Simulation summary

Compound & Space group & System & Theory & Remark & Spin density integrated over the atom's Voronoi cell [electrons] \\
\hline
HfO2 & Pca21 & N on O's site next to interstitial H, charge +1, spin 1/2, on the O site with 3 Hf at a mean 2.10 Å, about C1 symmetry, nucleus: Hf with 6 O at 2.03 to 2.25 Å and 1 N at 2.22 Å, 2.22 Å from the atom with the most spin & PBEsol on HSE06 geometries & this charge is never the stable one; the electron may be partly the host's own & -0.004 \\